1. bare β-Si3N4(0001), band of the scissor of CH2 bonded to C and N (mixed with the umbrella of CH3 bonded to N; the lower in wavenumber of 2 such; one mode per cell) at the reacting site after the step Hf(NEtMe)4 → Hf(NEtMe)3* + NEtMe*, 1.5 nm² cell: rev-vdW-DF2 (remark: not checked against measurements; the product may have lower forms) infrared intensity (per cell, field normal to the surface) 0.5 km/mol
2. H-saturated Si(100)-2×1 (two H per dimer, one on each Si), band of the Si-Si stretch of Si bonded to C, two Cl and Si (mixed with the symmetric Si-Cl stretch of Cl bonded to Si; motion of the slab's own bonds; one mode per cell) at the reacting site after the step Si-H* + Si(nPr)Cl3 → Si-Si(nPr)Cl2* + HCl, 1.2 nm² per periodic cell: r2SCAN+rVV10 (remark: not checked against measurements; this method's intensities are noisy on Si and Ge, and weak ones by twofold or more; the product may have lower forms) infrared intensity (per cell, field normal to the surface) 0.5 km/mol
3. hydroxylated α-Al2O3(0001) (15.3 bridging OH/nm²), band of the rock of SiH3 bonded to O (mixed with the bend of OH bonded to two Al; the higher in wavenumber of 2 such; one mode per cell) at the reacting site after the step O-H* + SiH3(NSi2H6) → O-SiH3* + disilazane, 1.4 nm² per periodic cell: GGA-PBEsol (remark: not checked against measurements; the product may have lower forms) infrared intensity (per cell, field normal to the surface) 0.2 km/mol
4. amorphous SiO2 with 4.1 OH per nm², band of the Hf-N stretch of N bonded to two C and Hf (mixed with the skeletal bend at N bonded to two C and Hf; one mode per cell) at the reacting site after the step O-H* + O-Hf(C5H5)(NMe2)2* → (O)2Hf(C5H5)(NMe2)* + HNMe2 (earlier: HfCp(NMe2)3 binds at O-H and loses NMe2 as HNMe2), 1.5 nm² cell: GGA-PBEsol (remark: not checked against measurements; one small patch, and a learned potential made the glass; the product may have lower forms; less sure, as it couples to atoms that were held; rough, from few k-points) infrared intensity (per cell, summed over both in-plane directions) 120 km/mol
5. pristine Ge(100) in the p(2×2) asymmetric-dimer structure, band of the Hf-Cl stretch of Cl bonded to Ge and Hf (one mode per cell) at the reacting site after the step HfCl4 → HfCl3* + Cl*, 1.3 nm² per periodic cell: GGA-PBEsol (remark: not checked against measurements; the product may have lower forms) infrared intensity (per cell, field normal to the surface) 0.6 km/mol
6. hydroxylated monoclinic HfO2(-111), with 2.3 terminal OH and 2.3 bridging OH per nm², band of the symmetric Si-C stretch of CH3 bonded to Si (one mode per cell) at the reacting site after the step O-H* + SiMe3(NMe2) → O-SiMe3* + HNMe2, 1.3 nm² cell: GGA-PBEsol (remark: not checked against measurements; the product may have lower forms; rough, from few k-points) infrared intensity (per cell, summed over both in-plane directions) 2.7 km/mol
7. hydroxylated m-ZrO2(-111) with 4.5 bridging OH/nm², band of the bend of OH bonded to two Zr (the higher in wavenumber of 2 such; 6 modes per cell), 1.3 nm² per periodic cell: rev-vdW-DF2 (remark: not checked against measurements) infrared intensity (per cell, field normal to the surface) 81 km/mol
8. fluorinated wurtzite ZnO(0001), with 5.6 bridging F per nm², band of the symmetric Zn-F stretch of F bonded to three Zn (mixed with the motion of the slab's own bonds; 6 modes per cell), 1.1 nm² per periodic cell: r2SCAN+rVV10 (remark: not checked against measurements; the slab has an unscreened polarization field; less sure, as it couples to atoms that were held) infrared intensity (per cell, field normal to the surface) 98 km/mol
9. clean Si0.5Ge0.5(001)-2×1, band of the scissor of AsH2 bonded to Si (one mode per cell) at the reacting site after the step AsH3(g) → AsH2* + H* (at the two atoms of one dimer (bare Si and bare Si)), 2.5 nm² per periodic cell: r2SCAN+rVV10 (remark: not checked against measurements; this method's intensities are noisy on Si and Ge, and weak ones by twofold or more; the product may have lower forms) infrared intensity (per cell, field normal to the surface) 2.5 km/mol
10. bare AlN(10-10), band of the rock of CH3 bonded to Si (the highest in wavenumber of 3 such; one mode per cell) at the reacting site after the step SiMe3(NMe2) → SiMe3* + NMe2*, 0.9 nm² cell: rev-vdW-DF2 (remark: not checked against measurements; the product may have lower forms) infrared intensity (per cell, field normal to the surface) 56 km/mol
11. bare Ru(0001), band of the in-plane vibration of H bonded to three Ru (the lower in wavenumber of 2 such; one mode per cell) at the reacting site after the step NH3 → NH2* + H* (NH3 dissociates at a bond to H), 1.0 nm² cell: rev-vdW-DF2 (remark: not checked against measurements; the product may have lower forms) infrared intensity (per cell, field normal to the surface) 0.1 km/mol